{"formula": "an extra W atom in organosilicate glass (SiCOH) with one methyl group to three Si", "case": "charge 0, mean over cells' lowest sites", "xc": "r²SCAN", "remark": "this method missed its lab check; the glass is a bond-switching model", "first-neighbour distance of the W atom [Å]": 1.70}